DFT results

[MACE-MPA-0 (machine-learned potential)] GaKS₄Si in I-4: B0 = 25 GPa
[PBEsol] Ag₂ScSi₂ in I4/mmm (remark: without LO-TO splitting): highest Γ-point phonon frequency = 535 cm-1
[HSE06] GaInS₄Sr in P4/nbm: electron effective mass m* = 0.41 m0
[PET-OMAD-S (machine-learned potential)] GaLaNPt in P4/nmm: stiffness matrix element C44 = 39.71 GPa, Poisson's ratio (Voigt–Reuss–Hill average) = 0.402, polycrystalline longitudinal sound velocity = 4.202 km/s, transverse sound velocity vt of the polycrystalline aggregate = 1.704 km/s, θD from elastic constants = 221.6 K
[PBEsol] Nb3Pt2 in I4/mmm: B0 = 239 GPa
[HSE06] Cd₂Hg₂MgSe₅ in I-4m2: length of lattice vector a = 4.333 angstrom, c lattice constant = 30.51 angstrom, density = 6.060 g/cm3, mean distance to the closest neighbouring atom = 2.641 angstrom, shortest center-to-vertex distance in the Se coordination polyhedron = 2.588 angstrom, longest Se–neighbour distance in the first coordination sphere = 2.671 angstrom
[r2SCAN+SOC] Hf₄PdPt in P4/mmm: ΔEf = -0.65 eV per atom
[rVV10] SeSnTe in P-3m1, (0001) biaxial strain, ε = -3% (remark: without LO-TO splitting): highest Γ-point phonon frequency = 183 cm-1
[LDA] AlHNaP in P6₃mc, under 7.5 GPa: volume = 14.3 Å^3/atom
[PET-OMat-S (machine-learned potential)] CrHfN₃W in P3m1 (remark: without LO-TO splitting): highest Γ-point phonon frequency = 624 cm-1
[r2SCAN] F₆MoV in R-3, +1.5% [11-20] uniaxial strain: min. optical phonon freq. at Γ (imag. as negative) = 123.4 cm-1
[PBEsol] Fe3Mo3Ge2 in R32 (remark: doubtful: two programs disagree under PBEsol): density of states within about 0.4 eV of the Fermi energy = 0.963 states/eV per atom, ΔH_mix relative to Fe₃Ge (Pm-3n) and Mo₃Ge (Pm-3n) = 154.1 meV/atom
[r2SCAN] BaCaIr₂N₂ in P-4m2 (remark: doubtful): phonon resistivity ρph parallel to c at T = 300 K = 75.82 micro-ohm cm, electronic mean free path at T = 300 K = 29.40 nm
[r2SCAN] MgNOSc in P4/mmm, under 12 GPa: volume = 10.0 Å^3/atom
[r2SCAN] LaNi₂ScSn₂ in P-3m1, under 3 GPa (remark: without LO-TO splitting): highest Γ-point phonon frequency = 239 cm-1
[mTASK] GeSi₄Sn in Imm2, under 2 GPa: calculated direct band gap = 0.899 eV